With r2SCAN, we obtain for K2MgCl4 (space group P21) (remark: without LO-TO splitting) a highest phonon wavenumber at q = 0 (without LO–TO splitting) of 392 cm^-1.
With r²SCAN+rVV10, we obtain for niobium dioxide chloride (space group No. 11) (remark: without LO-TO splitting) a highest phonon wavenumber at q = 0 (without LO–TO splitting) of 833 cm^-1.